Calculated properties

formula & symmetry & method & position of the strongest infrared absorption band [cm^-1] & infrared intensity IIR of the strongest IR-active phonon [km/mol] & ΣI_IR [km/mol] & highest polar longitudinal optical phonon frequency [cm^-1] \\
\hline
Dy2O2CN2 & No. 164 & DFT (r2SCAN) & 2134 & 3600 & 7357 & 2230 \\
Na10SrSn12 intermetallic & No. 217 & DFT (r2SCAN) & 150 & 1478 & 3412 & 168 \\
Nb2Si2O12S & No. 9 & DFT (r2SCAN) & 886 & 3147 & 25390 & 1268 \\
Sm3NaGeS7 & No. 173 & DFT (r2SCAN) & 236 & 1639 & 4952 & 438 \\
CrCsP2S7 & No. 5 & r2SCAN and HSE06 & 590 & 844 & 3827 & 622 \\
lanthanum molybdenum oxide (La2MoO6) & No. 15 & DFT (r2SCAN) & 700 & 1365 & 9070 & 869 \\
Cu2CaSiSe4 & No. 121 & DFT (r2SCAN) & 403 & 568 & 1818 & 435 \\
Ag2Sr2TeSeF2 & No. 99 & DFT (r2SCAN) & 275 & 634 & 1928 & 352 \\
double perovskite OsNd2LiO6 & - & r2SCAN and HSE06 & 308 & 1123 & 9004 & 693 \\
Sb2S3 & No. 12 & r2SCAN+rVV10 and r2SCAN & 118 & 1250 & 3450 & 352 \\
calcium indium aluminum sulfide (Ca2InAlS5) & No. 36 & DFT (r2SCAN) & 213 & 911 & 4365 & 525 \\
scandium indium sulfide (ScInS2) & No. 194 & DFT (r2SCAN) & 222 & 1987 & 3140 & 367 \\
MgLa6Ge2Se14 & No. 143 & r2SCAN+rVV10 and r2SCAN & 167 & 1398 & 6559 & 310 \\
CaLa2HfO6 & P21/c & DFT (r2SCAN) & 312 & 1109 & 9547 & 626 \\
FeC6O4Cl2·3H2O & C2/c & r2SCAN+U+rVV10 and HSE06 & 3490 & 3596 & 19341 & 3675 \\
barium zinc silicide (Ba3ZnSi2) & No. 14 & DFT (r2SCAN) & 369 & 700 & 3088 & 387 \\
YHSe & No. 187 & DFT (r2SCAN) & 1072 & 4100 & 4997 & 1190 \\
CaTi(PO4)2 & C2/m & DFT (r2SCAN) & 913 & 3171 & 14318 & 1219 \\
gadolinium niobium oxide (GdNbO4) & No. 13 & r2SCAN and HSE06 & 650 & 1542 & 6719 & 849 \\
K3LaAs2O8 & No. 4 & DFT (r2SCAN) & 798 & 1193 & 7057 & 892 \\
SnCdAg2Se2S2 & No. 5 & r2SCAN+rVV10 and r2SCAN & 332 & 335 & 1586 & 349 \\
spiroffite (Mn2Te3O8) & - & r2SCAN+U and HSE06 & 693 & 1215 & 9277 & 768 \\
Ni2Li3SbO6 & No. 12 & r2SCAN+U and HSE06 & 357 & 1554 & 6861 & 690 \\
Sn2O5S & No. 114 & DFT (r2SCAN) & 1089 & 2099 & 6888 & 1164 \\